Simulation summary

| crystal | space group | theory | result |
|---|---|---|---|
| Co2MnSiO6 | P2/c | r2SCAN+U | maximum local magnetic moment 2.89 Bohr magnetons; saturation magnetic polarisation Js 0.33 T; energy of the lowest non-ferromagnetic order relative to the ferromagnetic state -18 meV per magnetic atom |
| Rb2CuPd2S4 | Fmmm | r2SCAN+rVV10 | crystallographic density Dx 4.44 g/cc; formation energy with respect to competing phases 34 meV per atom; cohesive energy of the solid 3.78 eV atom⁻¹ |
| Co12Rh3Pt | R3m | r2SCAN meta-GGA | ΔEf -0.02 eV atom⁻¹ |
| ZrGeO4 | I41/a | HSE06 hybrid DFT | computed smallest valence-to-conduction band separation at the same k-point 5.98 eV; computed band gap in the presence of spin-orbit coupling 5.82 eV; crystallographic density Dx 6.07 g/cc; formation energy with respect to competing phases -15 meV per atom |
| Hf3ZrCrFeAl6 | R3m | PBEsol+DMFT at 600 K with a fixed double counting, paramagnetic | paramagnetic DMFT band gap 0.0 eV; DMFT local moment μ_loc (instantaneous) 3.31 Bohr magnetons; long-time local moment from DMFT 2.87 Bohr magnetons |
| Sr2AgF7 | P21 | r2SCAN meta-GGA | magnetization M 0.00 Bohr magnetons per atom |
| Mn2AlC | P63/mmc | DFT (PBEsol) | ΔEf -0.19 eV atom⁻¹ |
| La4BiO4I | Cmmm | r2SCAN meta-GGA | crystallographic density Dx 6.86 g/cc; formation energy with respect to competing phases -54 meV per atom; cohesive energy of the solid 6.16 eV atom⁻¹ |